WC predicts that cubic ZrIrCo4 in F-43m, cubic has a D(E) averaged from about 0.4 eV below to about 0.4 eV above EF of 1.322 states/eV per atom, a spin polarisation of the electronic states near the Fermi level of -58.12 % and a highest spin moment of any atom of 1.496 μ_B.
HSE06+D3(BJ) gives Nb2Mo3S7Se3 in Cm a D(E) averaged from about 0.4 eV below to about 0.4 eV above EF of 0.164 states/eV per atom.